α-cristobalite SiO2(101) with 4.9 single silanols per nm², surface O atom (bonded to Si, and to Al of the adsorbate; 0.3 Å below the adsorbate-free surface's top heavy atom) beside the adsorbed product of the step O-AlMe2* + H → O-AlMe(CH2)* + H2 (earlier: AlMe3 monomer binds at O-H and loses Me as CH4), coverage 0.61 per nm² by PBEsol ΔSCF on r2SCAN+rVV10 geometries (remark: its lab check passed, but had no case like this; the product may have lower forms) => O 1s binding energy (referenced to the vacuum level of the adsorbate-free surface, calibrated to one measured line) 536.74 eV, O 1s core-level shift with respect to the substrate line -1.20 eV
amorphous InGaZnO4, In atom (with a share of the trapped electrons; neighbours O at 2.12, 2.23, 2.25, 2.29 and 2.40 Å; nearest metal Ga at 2.90 Å; 2.04 Å from the defect) at an O vacancy (charge 0; the missing O was bonded to 2 In, 1 Ga and 1 Zn; nearest metals Ga at 1.4 Å, In at 2.0 Å, Zn at 2.5 Å, In at 2.7 Å and Zn at 3.2 Å) by r2SCAN meta-GGA (remark: a learned potential made the glass) => additional s electron count in the atom's sphere compared with its defect-free value 0.07